Calculated properties

| Crystal | Space group | Functional | Density of states within about 0.2 eV of the Fermi energy [states/eV per atom] | Arithmetic mean of the Voigt and Reuss shear moduli [GPa] | Hill Young's modulus E$_H$ [GPa] | Elastic modulus C$_{11}$ [GPa] | Elastic modulus C$_{12}$ [GPa] | Elastic modulus C$_{13}$ [GPa] |
|---|---|---|---|---|---|---|---|---|
| BaLaZn2Ge2 | P-3m1 | HSE | 0.438 | 42.75 | 102.5 | 132.4 | 26.18 | 27.19 |